Calculated properties

BiPd₆Ba₂P (Pmmn, orthorhombic) by r²SCAN -> abs(CQ) for Bi 165 MHz, highest NQR transition frequency for Bi 25.8 MHz, P-site Vzz 1.65 ×10²¹ V/m², η of the EFG at P 0.29
H₃O₂ (C2/c, monoclinic) by r2SCAN+rVV10 shifted to the HSE06 gap -> RI (long-wavelength limit) 1.45, ε∞ 2.11, index of refraction at 589 nm 1.46, long-wavelength birefringence 0.084, birefringence at 589 nm 0.086, Abbe number 91
Ag₂RhMg₂ (Cmmm, orthorhombic) by r²SCAN -> ΔHf -0.24 eV atom⁻¹
K2TlUSe4 (P2/m) by r2SCAN+rVV10 shifted to the HSE06 gap -> RI (long-wavelength limit) 2.58, ε∞ 6.67, index of refraction at 589 nm 2.96, long-wavelength birefringence 0.547, birefringence at 589 nm 0.751, energy at which direct absorption first reaches 1 per micrometre 1.31 eV
T-50 B by r²SCAN -> wavelength of the reflectance dip 520 nm, reflectivity at the dip wavelength 16 %
In₂Rh₅As (Pbam, orthorhombic) by r²SCAN -> nearest-neighbour Rh–As distance 2.46 Å, nearest-neighbour Rh–In distance 2.66 Å
RhTl₂F₈ (C2/m, monoclinic) by r²SCAN -> average net Bader charge per Tl atom 1.72 e, average net Bader charge per Rh atom 1.74 e, average net Bader charge per F atom -0.65 e
Ca2Al5 (C2/m) by r²SCAN -> CIE 1976 lightness 84, a* coordinate in CIELAB color space 0.00, CIE b* -1, chroma in the CIE L*a*b* colour space 1